Calculations on the YGa$_{2}$(10$\bar{1}$1) (P6/mmm)/AlN(10$\bar{1}$0) (P6$_{3}$mc) interface with r2SCAN+rVV10 with HSE06 band edges (remark: this method failed a lab check: a barrier's change between two metals on one substrate) yield an E$_{c}$ − E$_{F}$ at the interface of 2.61 eV and an E$_{F}$ − E$_{v}$ at the interface of 3.03 eV.
Calculations on the Mo$_{2}$B(001) (I4/mcm)/NaCl(100) (Fm$\bar{3}$m) interface with r2SCAN+rVV10 with HSE06 band edges (remark: this method failed a lab check: a barrier's change between two metals on one substrate) yield an E$_{c}$ − E$_{F}$ at the interface of 2.02 eV and an E$_{F}$ − E$_{v}$ at the interface of 4.67 eV.
With r2SCAN with HSE06 band edges, we obtain for Si(100) with a Ti$_{5}$Si$_{3}$ overlayer (remark: this method failed a lab check: a barrier's change between two nitrides or other such compounds on Si or Ge) an E$_{c}$ − E$_{F}$ at the interface of 0.264 eV and an E$_{F}$ − E$_{v}$ at the interface of 0.855 eV.
With r2SCAN+rVV10 with HSE06 band edges, we obtain for the Ni$_{3}$Se$_{2}$(10$\bar{1}$1) (R32)/Ba$_{3}$V$_{2}$O$_{8}$(0001) (R$\bar{3}$m) interface (remark: this method failed a lab check: a barrier's change between two metals on one substrate) an E$_{c}$ − E$_{F}$ at the interface of 3.84 eV and an E$_{F}$ − E$_{v}$ at the interface of 1.50 eV.